First-principles data

When a neutral Au-site vacancy (VAu) in cubic AuZn (P2₁3) (simulation box of 32 atoms) is calculated with PBEsol, the N(E) within ~0.4 eV of EF is 0.280 states/eV per atom.